Simulation summary

Calculations on ZnPt₂Cr (space group No. 139) with r2SCAN + spin-orbit coupling yield a magnetic anisotropy constant of -3.82 MJ/m³ and a magnetic anisotropy energy of -1.4 meV per magnetic atom.
Calculations on TaSc₂Ge₂ (space group No. 127) with r²SCAN yield a states at the Fermi level per eV per atom of its element (Sc 3d) of 0.37, a states at the Fermi level per eV per atom of its element (Ta 5d) of 0.68, a states at the Fermi level per eV per atom of its element (Ge 4s) of 0.003 and a states at the Fermi level per eV per atom of its element (Ge 4p) of 0.10.
With r²SCAN, we obtain for Ni₂Fe (space group No. 141) a field gradient Vzz (Fe) of 2.08 ×10²¹ V/m² and a field gradient's asymmetry (Fe) of 0.31.
With r²SCAN, we obtain for Cs3VF8 (space group P63mc) a volume of 20.7 Å³/atom.